Simulation summary

* KNaGe₂H₆ [Pm, #6]: r2SCAN (remark: doubtful: the cell and its end members may not have kept one structure) mixing energy relative to KGeH₃ and NaGeH₃ in the P21/m structure 14.17 meV atom⁻¹